Simulation summary

Compound, Space group, Case, Functional, Result
AlNiWRu, "F-43m, cubic", -, WC, "near-Fermi-level density of states (DOS, window half-width ≈ 0.2 eV) 0.737 states/eV per atom; ⟨vF⟩ 2.979 10⁵ m/s"
MoHf₂N₃, "Immm, orthorhombic", at p = 12 GPa, revPBE, "near-Fermi-level density of states (DOS, window half-width ≈ 0.2 eV) 0.369 states/eV per atom"